Simulation summary

compound  method  result
MoO2Cl2 + GeH4 → MoH(O)2Cl + GeH3Cl (gas-phase ligand exchange)  ωB97X-D3(BJ)  d(Mo-Cl) for the reacting bond of reactant 1 2.24 Å; Mayer bond order (MBO) of the reactive Mo–Cl bond in the first reactant 1.00; Hirshfeld charge q_Mo in reactant 1 0.89 e; separation between the Ge and H atoms of the second reactant's reacting bond 1.53 Å; Mayer bond order of the second reactant's reacting germanium–hydrogen bond 0.96; Ge Hirshfeld charge (reactant 2) 0.24 e
protonolysis reaction MoCl4F(g) + HF(g) → MoCl3F2(g) + HCl(g)  ωB97X-D3(BJ)  d(Mo-Cl) for the reacting bond of reactant 1 2.28 Å; Mayer bond order (MBO) of the reactive Mo–Cl bond in the first reactant 1.11; Hirshfeld charge q_Mo in reactant 1 0.75 e; separation between the H and F atoms of the second reactant's reacting bond 0.93 Å; Mayer bond order of the second reactant's reacting hydrogen–fluorine bond 0.97